Simulation summary

When Ca₃Nb₂O₈ (C2/m, #12) is calculated with DFT (r2SCAN), the density is 3.791 g/cm³, the mean distance to the nearest neighbour is 1.947 Å, the lattice constant a is 10.42 Å, the lattice constant b is 5.919 Å, the lattice constant c is 6.708 Å and the β of the conventional cell is 113.2 °. When Ca3Nb2O8 (phase not stated) is measured, the density is 4.23 g/cm³.

We ran HSE06+D3(BJ) on a two-dimensional crystal of Hf₄Se₅Te₃ (Pm, #6) (1 layer) (remark: doubtful: this k-mesh is coarse for a metal) and found that its electron affinity is 4.82 eV.

We ran optPBE-vdW on a two-dimensional crystal of Bi₂Sb₄S₄Te₅ (Cm, #8) (2 layers) and found that its ionization potential is 5.21 eV.

When the (11-20) surface of SrMg5P4 (P-3m1) (4.2 Å film) is calculated with DFT (PBEsol), the electron affinity is 3.06 eV.

When a (112̄0)-oriented Ag₆Cu surface (R3̄, #148) (3.7 Å film) is calculated with DFT (PBEsol), the density of states within about 0.2 eV of the Fermi level is 0.297 states/eV per atom.

When a (100) film of CsAgBr2 (about 10 Å thick, with Li for the outermost Ag) is calculated with PBEsol+D3(BJ), the electron affinity is 2.23 eV.

When Ga3Al2B3P8 (P222) is calculated with DFT (r2SCAN), the lattice constant a is 5.069 Å, the lattice constant b is 5.095 Å and the lattice constant c is 10.44 Å.

When a (10-10) film of ZrNiAuAl (about 11 Å thick, with Pd for the outermost Au) is calculated with OFR2, the density of states within about 0.2 eV of the Fermi level is 0.702 states/eV per atom.

We ran DFT (r2SCAN) on a neutral Mo vacancy (site 5 of 8) in Mo8P5 (Pm) (26-atom cell) and found that its density of states within about 0.4 eV of the Fermi level is 0.560 states/eV per atom.

When a neutral V(S) center (site 6 of 8) in a sheet of SnTiNb₂S₈ (36-atom cell, from the pure elements) is calculated with PET-MAD-S 1.6 (machine-learned potential), the defect formation energy is 1.15 eV.

We ran DFT (r2SCAN) on Fe₅C₂ (C2/c, #15) (remark: doubtful) and found that its volume is 9.4 Å³ per atom.

We ran MACE-MPA-0 (machine-learned potential) on In₃AlP₂SbAs (Cm, #8) and found that its shear modulus (Hill average) is 25.42 GPa, its Young's modulus (Hill average) is 66.86 GPa, its highest zone-centre vibration of the computed cell is 368.8 cm⁻¹, its energy of mixing from In3AlP2As2 and In3AlP2Sb2 in the Cmm2 structure is 9.165 meV/atom, its Poisson's ratio (Hill average) is 0.315 and its Vickers hardness (empirical estimate) is 3.838 GPa.